Calculated properties

Task: estimate the r2SCAN result for Ni6OsPt8Zn(111) surface [I4/mmm] (remark: on (111), O next to Ni, H to Pt).
Answer: DFT-r2SCAN reaction barrier for H2O dissociation starting from the free molecule and clean surface 0.14 eV, r²SCAN barrier height ΔE‡ for dissociating adsorbed H2O 0.75 eV, TS energy for H2O bond scission calculated with the r2SCAN meta-GGA 0.14 eV and r2SCAN dissociative adsorption energy of H2O (adjacent fragments) -0.25 eV

Task: estimate the r2SCAN result for Hf5BN4(001) surface [I4/m] (remark: on (001), with the saddle 0.62 eV below the gas).
Answer: DFT-r2SCAN reaction barrier for H2O dissociation starting from the free molecule and clean surface 0.00 eV

Task: estimate the r2SCAN result for the (101) surface of Ni2Pt9CuZn3Al [Pmmm] (remark: on the NiPt5ZnAl side of (101), with the saddle 0.17 eV below the gas).
Answer: DFT-r2SCAN reaction barrier for H2O dissociation starting from the free molecule and clean surface 0.00 eV

Task: estimate the r2SCAN result for W6GeSi(001) surface [Pmma] (remark: on (001)).
Answer: DFT-r2SCAN reaction barrier for H2O dissociation starting from the free molecule and clean surface 0.00 eV

Q: What does r2SCAN give for orthorhombic Ni2Ge(100) surface (remark: on (100), next to Ni)?
A: The DFT-r2SCAN reaction barrier for H2O dissociation starting from the free molecule and clean surface is 0.50 eV, the r²SCAN barrier height ΔE‡ for dissociating adsorbed H2O is 1.13 eV, the TS energy for H2O bond scission calculated with the r2SCAN meta-GGA is 0.5 eV and the r2SCAN dissociative adsorption energy of H2O (adjacent fragments) is 0.20 eV.

Q: What does r2SCAN give for ScNiB3(0001) surface [P-6m2] (remark: on the second side of (0001), with the saddle 0.30 eV below the gas)?
A: The DFT-r2SCAN reaction barrier for H2O dissociation starting from the free molecule and clean surface is 0.00 eV.

Q: What does r2SCAN give for MnN(10-10) surface [P63/mmc] (remark: on (10−10), with the saddle 0.44 eV below the gas)?
A: The DFT-r2SCAN reaction barrier for H2O dissociation starting from the free molecule and clean surface is 0.00 eV.

Task: estimate the r2SCAN result for Fe3Ni2Si3(10-12) surface [P63/mcm] (remark: on (10−12), O next to Si, H to Ni).
Answer: DFT-r2SCAN reaction barrier for H2O dissociation starting from the free molecule and clean surface 0.16 eV, r²SCAN barrier height ΔE‡ for dissociating adsorbed H2O 0.60 eV, TS energy for H2O bond scission calculated with the r2SCAN meta-GGA 0.16 eV and r2SCAN dissociative adsorption energy of H2O (adjacent fragments) -1.34 eV